r2SCAN+D4 run on tetradymite-type Sb2SeTe2 (R-3m), ε_[11-20] = +3%, uniaxial finished: energy relative to the unstrained cell = 5.332 meV/atom, uniaxial stress, positive in tension = 1.821 GPa